Computed values

r²SCAN run on WTaN2 (space group Pmm2), carbon replacing nitrogen (next to 6 Ta), on 1 of 12 sublattice sites finished: substitution energy = 0.51 eV